Calculated properties

## tetragonal La2PdZn (P4/mmm, tetragonal)
BLYP results
density of states within about 0.2 eV of the Fermi level: 1.057 states/eV per atom
mean Fermi velocity: 3.553 10⁵ m/s

## tetragonal KLaSn2O6 (P4/mmm, tetragonal), +1.6% biaxial strain in the (001) plane
r²SCAN results
energy relative to the unstrained cell: 6.405 meV/atom
mean in-plane stress, positive in tension: 4.980 GPa

## vacancy-ordered double perovskite rubidium hexachlorostannate, +3% uniaxial strain along [110]
GGA-PBEsol results
mean electron effective mass: 0.49 electron masses

## In3Ga3Al2N8 (Cm)
PBE0+D3(BJ)-ATM results
computed smallest direct gap: 2.527 eV

## cubic LaZn (Pm-3m, cubic)
DFT-LDA results
density of states within about 0.2 eV of the Fermi level: 0.960 states/eV per atom
mean Fermi velocity: 4.561 10⁵ m/s
shear modulus (Hill average): 27.34 GPa
Young's modulus (Hill average): 70.63 GPa
elastic constant C11: 79.53 GPa
elastic constant C12: 44.91 GPa

## β′-AgZn
DFT-LDA results
remark: without LO-TO splitting
highest zone-center phonon frequency: 167 cm⁻¹

## rhombohedral Cd2AsCl (R-3m, rhombohedral)
GGA-PBE results
formation energy: -0.36 eV per atom

## soda niter (sodium nitrate), -1.5% biaxial strain in the (11-20) plane
GGA-PBE results
energy relative to the unstrained cell: 1.365 meV/atom
mean in-plane stress, positive in tension: -0.780 GPa

## rhombohedral ordered Si0.5Ge0.5 (R3m, rhombohedral), -0.5% biaxial strain in the (0001) plane
GGA-PBE results
lowest optical phonon at the zone centre (negative if imaginary): 85.87 cm⁻¹

## tetragonal Sr3HfTi2O9 (P4/mmm, tetragonal), -0.5% biaxial strain in the (100) plane
SevenNet-0 (machine-learned potential) results
volume: 12.9 Å³ per atom

## rutile MoO2 (P42/mnm), on the lattice of PtO2
GGA-PBE results
net magnetic moment: 0.65 μB per atom

## full-Heusler NbFe2Al
GGA-PBE results
lattice constant a: 5.919 Å
density: 7.417 g/cm³
mean distance to the nearest neighbour: 2.563 Å

## SnTe2 (Fd-3m)
PET-OMat-S (machine-learned potential) results
formation energy: -0.12 eV per atom

## orthorhombic ordered Ge0.5Si0.5O2 (Cmmm, orthorhombic), +1% uniaxial strain along [001]
PBE+D3(BJ) results
energy relative to the unstrained cell: 1.227 meV/atom
uniaxial stress, positive in tension: 4.689 GPa

## rhombohedral Cu2HN (R3m, rhombohedral)
GGA-PBE results
volume: 10.0 Å³ per atom

## scheelite lutetium orthovanadate
GGA-PBEsol results
formation energy: -3.05 eV per atom